Simulation summary

| Crystal | Space group | Theory | Result |
|---|---|---|---|
| taaffeite (Mg3BeAl8O16) | - | DFT (r2SCAN) | average Bader volume per Mg atom 4.9 Å3; average Bader volume per Be atom 1.4 Å3; average Bader volume per Al atom 3.2 Å3; average Bader volume per O atom 13.3 Å3 |
| Sc2MgAg | P4/mmm | DFT (r2SCAN) | average Bader volume per Sc atom 14.8 Å3; average Bader volume per Mg atom 23.1 Å3; average Bader volume per Ag atom 33.1 Å3 |